Calculated properties

Task: estimate the r²SCAN result for FeCuC (P3m1) (remark: the magnetic order is undecided).
Answer: max. atomic moment 2.85 μ_B, saturation magnetization 0.97 T, spin polarization ratio at the Fermi energy (absolute value) 50 % and energetic preference for ferromagnetism over the lowest-lying alternative ordering 0.0 meV per magnetic atom

Task: estimate the r²SCAN result for Ti$_{6}$CuGa (P4/mmm, No. 123).
Answer: max. atomic moment 1.34 μ_B, saturation magnetization 0.53 T, spin polarization ratio at the Fermi energy (absolute value) 31 % and energetic preference for ferromagnetism over the lowest-lying alternative ordering 41 meV per magnetic atom